First-principles data

Formula; Symmetry; System; Method; Ionization potential (IP) [eV]; measured
orthorhombic barium metaniobate; C222₁; (001) surface, a half layer of O termination above O, from the bulk band edges; r²SCAN; 7.49; -
Cs2MnV2O6Br2; Cmm2; (010) surface, ending in O over Cs, from the bulk band edges; HSE; 5.71; -
InSb2S4F; C2/m; (10-1) surface, ending in S over SbF, from the bulk band edges; r2SCAN+rVV10; 5.78; -
cubic La2O3; Ia-3; (111) surface, ending in 3 O over 3 O and 3 O, from the bulk band edges; HSE; 5.93; -
orthorhombic BaVO₂(SeO₃)F; Pbca; (100) surface, O termination above V, from the bulk band edges; r²SCAN; 7.23; -
cubic In₃AlP₄; P-43m; (100) surface, a half layer of In termination above 2 P, from the bulk band edges; r²SCAN; 5.04; -
hexagonal Pb₅(PO₄)₃Cl (lead chlorophosphate); P6₃/m; (10-10) surface, Pb termination above O, from the bulk band edges; HSE; 6.81; -
orthorhombic Bi₂O₂(SeO₄); Ccce; (111) surface, O termination above 2 Bi, from the bulk band edges; HSE; 6.95; -
ThOTe; P4/nmm; (001) surface, ending in Te over Th, from the bulk band edges; HSE; 6.02; -
monoclinic Mg₃MnO₂(BO₃)₂; C2/m; (111) surface, O termination above a half layer of Mg₂B₂, O, O, O and MgMn, from the bulk band edges; r2SCAN+U; 6.98; -
monoclinic BiIn₂GaS₆; P2₁/m; (20-1) surface, S termination above BiS, from the bulk band edges; r2SCAN+rVV10; 6.30; -
SrGe7P12; R-3; (10-11) surface, ending in Sr over Ge, from the bulk band edges; HSE; 3.95; -
SrV(AsO4)2; C2/m; (11-1) surface, ending in O over As, O and O, from the bulk band edges; HSE; 8.46; -
Cr2SiO4; Fddd; (111) surface, ending in Cr over O, from the bulk band edges; r2SCAN+U; 4.93; -
B1 lead(II) sulfide; -; (100) surface, PbS termination above PbS, from the bulk band edges; r2SCAN+rVV10; 4.27; PbS (Fm-3m): ionisation energy = 5 eV (photoemission threshold)
triclinic BaV₂(P₂O₇)₂; P-1; (001) surface, O termination above PO, from the bulk band edges; HSE; 8.89; -
trigonal Tl₂TiF₆; P-3m1; (0001) surface, Tl termination above 3 F, from the bulk band edges; HSE; 7.99; -
trigonal SrGeWO₆; P312; (11-22) surface, a half layer of O termination above O, a half layer of O and SrGeW, from the bulk band edges; HSE; 9.19; -
trigonal InGaVF₆; P312; (0001) surface, a half layer of In termination above 3 F, from the bulk band edges; HSE; 4.90; -
rhombohedral GdAlO₃ (gadolinium aluminate); R-3c; (10-14) surface, O termination above GdAlO, from the bulk band edges; r²SCAN; 7.14; -
rhombohedral HfV₂MoO₆; R3; (11-20) surface, O termination above O, O and HfV₂Mo, from the bulk band edges; HSE; 5.05; -
columbite nickel niobate; -; (100) surface, O termination above Nb, from the bulk band edges; r2SCAN+U; 10.24; -
orthorhombic NiMoO₄ (nickel molybdate); Cmcm; (010) surface, 2 O termination above Mo, from the bulk band edges; r2SCAN+U; 9.18; -
rhombohedral ZnPtF₆; R-3; (01-12) surface, a half layer of F termination above 2 F and ZnPt, from the bulk band edges; HSE; 10.35; -